Calculated properties

* triclinic C30H36Cl4Mn2N6 (P-1, No. 2): r2SCAN+rVV10 valence band edge splitting ΔEv between spin channels 1.92 eV, fully spin-polarised energy range at the bottom of the conduction band 0.08 eV
* MgMn4O8 (Imm2): r2SCAN+U valence band edge splitting ΔEv between spin channels 0.09 eV, fully spin-polarised energy range at the bottom of the conduction band 0.18 eV
* trigonal WTlRbBr6 (P-31c, No. 163): r2SCAN+U+rVV10 valence band edge splitting ΔEv between spin channels 0.74 eV, fully spin-polarised energy range at the bottom of the conduction band 1.15 eV
* triclinic NiP2O7 (P-1, No. 2): r2SCAN+U valence band edge splitting ΔEv between spin channels 0.18 eV, fully spin-polarised energy range at the bottom of the conduction band 6.28 eV
* CuP4O11 (P-1): r2SCAN+U valence band edge splitting ΔEv between spin channels 0.11 eV, fully spin-polarised energy range at the bottom of the conduction band 2.72 eV
* orthorhombic Y3GeO7 (C2221, No. 20): r2SCAN meta-GGA valence band edge splitting ΔEv between spin channels 0.08 eV, fully spin-polarised energy range at the bottom of the conduction band 4.34 eV
* Zn2Mn3O8 (Pmn21): r2SCAN+U valence band edge splitting ΔEv between spin channels 0.28 eV, fully spin-polarised energy range at the bottom of the conduction band 0.59 eV
* monoclinic Fe2MgCuBa2F14 (C2/c, No. 15): r2SCAN+U valence band edge splitting ΔEv between spin channels 0.64 eV, fully spin-polarised energy range at the bottom of the conduction band 0.09 eV
* RbMgCrCl6 (P312): r2SCAN+U+rVV10 valence band edge splitting ΔEv between spin channels 0.36 eV, fully spin-polarised energy range at the bottom of the conduction band 1.29 eV
* trigonal PuMg2K3Cl9 (P-3m1, No. 164): r2SCAN+U valence band edge splitting ΔEv between spin channels 4.72 eV, fully spin-polarised energy range at the bottom of the conduction band 0.20 eV
* rhombohedral PuBaCl6 (R-3, No. 148): r2SCAN+U valence band edge splitting ΔEv between spin channels 0.32 eV, fully spin-polarised energy range at the bottom of the conduction band 1.06 eV
* trigonal NbNaKCl6 (P-31c, No. 163): r2SCAN+rVV10 valence band edge splitting ΔEv between spin channels 2.56 eV, fully spin-polarised energy range at the bottom of the conduction band 0.45 eV